DD-r²SCAN run on α-quartz silicon dioxide (P3_221), complex formed by an interstitial potassium atom and substitutional magnesium on the silicon site (K_{i}–Mg_{Si}), lowest-energy structure taken separately for each charge (remark: not checked against measurements) finished: (0/-1) CTL above the VBM = 4.05 eV
DFT (r2SCAN) run on monoclinic HfO2 (P21/c), Ta on Hf's site next to interstitial H, net spin 0 μB at charge +2 and 1 μB at charge +1, in a metastable form at charge +1 (remark: one charge is never the lowest (negative U); the pair isn't bound at some charges; this method missed its lab check) finished: (+2/+1) CTL above the VBM = 3.67 eV, (+2/+1) CTL below the CBM = 0.91 eV
DFT (r2SCAN) run on 4H-carborundum, complex formed by an interstitial oxygen atom and substitutional aluminum on the silicon site (O_{i}–Al_{Si}), lowest-energy structure taken separately for each charge (remark: not checked against measurements) finished: (0/-1) CTL above the VBM = 1.03 eV, d(ET − EV)/dp, 0/-1 level = 5 meV/GPa, pressure coefficient of the energy separation from the (0/-1) level up to the CBM = -2 meV/GPa
DD-r²SCAN run on rutile stannic oxide (P4_2/mnm), substitutional bismuth on the tin site (Bi_{Sn}), net magnetization 1 μB (q = 0), 0 μB (q = -1) finished: (0/-1) CTL above the VBM = 3.06 eV, (0/-1) CTL below the CBM = 0.93 eV
hybrid DFT (HSE06) run on wurtzite gallium(III) nitride (P6_3mc), complex formed by substitutional zinc on the gallium site and substitutional fluorine on the nitrogen site (Zn_{Ga}–F_{N}), lowest-energy structure taken separately for each charge (remark: not checked against measurements) finished: (+1/-1) CTL above the VBM = 3.17 eV, d(ET − EV)/dp, +1/-1 level = 0 meV/GPa, pressure coefficient of the energy separation from the (+1/-1) level up to the CBM = 38 meV/GPa
rev-vdW-DF2 run on substitutional As on the Ga site in freestanding GaSe monolayer (remark: such values missed their lab check) finished: (+2/+1) CTL above the VBM = -0.34 eV, (+2/+1) CTL below the CBM = 2.20 eV, vacuum-referenced (+2/+1) charge transition level = -6.36 eV, (+1/0) CTL above the VBM = 0.39 eV, (+1/0) CTL below the CBM = 1.47 eV, vacuum-referenced (+1/0) charge transition level = -5.63 eV
hybrid DFT (HSE06) run on α-aluminium oxide, complex formed by an interstitial hydrogen atom and substitutional zinc on the aluminum site (H_{i}–Zn_{Al}), net magnetization 1 μB (q = -1), 0 μB (q = -2) (remark: one charge is never the lowest (negative U); the pair isn't bound at some charges) finished: (-1/-2) CTL above the VBM = 5.25 eV, (-1/-2) CTL below the CBM = 2.87 eV
hybrid DFT (HSE06) run on InAlP2 (P-4m2), Sb on Al's site finished: (+2/+1) CTL above the VBM = 0.96 eV, (+2/+1) CTL below the CBM = 1.31 eV, (+1/0) CTL above the VBM = 1.27 eV, (+1/0) CTL below the CBM = 0.99 eV, (0/-1) CTL above the VBM = 2.11 eV, (0/-1) CTL below the CBM = 0.16 eV
DD-RSH-CAM run on CdMg3Te4 (P-43m), substitutional phosphorus on the magnesium site (P_{Mg}), ordered alloy (remark: spin-orbit coupling matters here, and is left out) finished: (-1/-2) CTL above the VBM = 2.82 eV, (-1/-2) CTL below the CBM = 0.54 eV
DD-RSH-CAM run on cubic yttrium(III) oxide (Ia-3), substitutional phosphorus on the oxygen site (P_{O}) (remark: an unsure finite-size correction; the host's gap may be too wide; this method missed its lab check) finished: (+7/+5) CTL above the VBM = 2.37 eV, (+7/+5) CTL below the CBM = 4.71 eV
r²SCAN with HSE06 band edges run on α-AlF₃ (R3̄c, No. 167), substitutional bismuth impurity at the aluminum site (remark: spin-orbit coupling matters here, and is left out; a charge may not be stable; the host's gap may be too narrow) finished: (0/-1) CTL above the VBM = 9.19 eV, (0/-1) CTL below the CBM = 1.32 eV
DD-RSH-CAM run on cubic scandium(III) oxide, interstitial cobalt atom (Co_{i}) (remark: a lower state may be missing; less sure for a partly filled d or f shell; a charge may not be stable; an unsure finite-size correction; the carriers may be the host's own; the host's gap may be too wide; this method missed its lab check) finished: (+5/+3) CTL above the VBM = 0.18 eV, (+5/+3) CTL below the CBM = 7.10 eV